Calculated properties

We ran DFT-r2SCAN on Ag4Zn5Al2 (P2/m) and found that its electrons per atom (filled shells, Ag 4d) is 9.8, its band centre from the Fermi level (filled shells, Ag 4d) is -5.67 eV, its electrons per atom (filled shells, Zn 3d) is 10, its band centre from the Fermi level (filled shells, Zn 3d) is -7.90 eV, its electrons per atom (filled shells, Al 3p) is 2.8 and its band centre from the Fermi level (filled shells, Al 3p) is -4.18 eV.
We ran DFT-r2SCAN on Fe2CrAl (P4mm) and found that its electrons per atom (filled shells, Fe 3d) is 6.8, its band centre from the Fermi level (filled shells, Fe 3d) is -2.88 eV, its electrons per atom (filled shells, Cr 3d) is 5.2, its band centre from the Fermi level (filled shells, Cr 3d) is -2.28 eV, its electrons per atom (filled shells, Al 3p) is 2.6 and its band centre from the Fermi level (filled shells, Al 3p) is -3.81 eV.
We ran r2SCAN+rVV10 on (C8H12N2)(C2H2O4) (P-1) and found that its electrons per atom (filled shells, N 2p) is 3.5 and its band centre from the valence band top (filled shells, N 2p) is -4.18 eV.
When PdPt2B (Imma) is calculated with DFT-r2SCAN, the electrons per atom (filled shells, Pd 4d) is 9.2, the band centre from the Fermi level (filled shells, Pd 4d) is -2.95 eV, the electrons per atom (filled shells, Pt 5d) is 8.9, the band centre from the Fermi level (filled shells, Pt 5d) is -3.61 eV, the electrons per atom (filled shells, B 2p) is 2.3 and the band centre from the Fermi level (filled shells, B 2p) is -5.16 eV.
When K2W2O7 (P21/c) is calculated with DFT-r2SCAN, the electrons per atom (filled shells, K 3p) is 6.0, the band centre from the valence band top (filled shells, K 3p) is -11.51 eV, the electrons per atom (filled shells, W 5d) is 3.1, the band centre from the valence band top (filled shells, W 5d) is -4.18 eV, the electrons per atom (filled shells, O 2p) is 4.9 and the band centre from the valence band top (filled shells, O 2p) is -2.40 eV.
We ran DFT-r2SCAN on Y2NiPdC (P4/mmm) and found that its electrons per atom (filled shells, C 2p) is 3.5 and its band centre from the Fermi level (filled shells, C 2p) is -3.41 eV.
When NbPt12Ga3 (P4/mmm) is calculated with DFT-r2SCAN, the electrons per atom (filled shells, Nb 4d) is 4.0, the band centre from the Fermi level (filled shells, Nb 4d) is -4.08 eV, the electrons per atom (filled shells, Pt 5d) is 8.9, the band centre from the Fermi level (filled shells, Pt 5d) is -3.63 eV, the electrons per atom (filled shells, Ga 4s) is 1.3 and the band centre from the Fermi level (filled shells, Ga 4s) is -6.94 eV.
When Sr4CuZnW2O12 (P4/m) is calculated with r2SCAN+U, the electrons per atom (filled shells, Cu 3d) is 9.1, the band centre from the valence band top (filled shells, Cu 3d) is -3.64 eV, the electrons per atom (filled shells, Zn 3d) is 9.9, the band centre from the valence band top (filled shells, Zn 3d) is -4.43 eV, the electrons per atom (filled shells, W 5d) is 3.0 and the band centre from the valence band top (filled shells, W 5d) is -4.68 eV.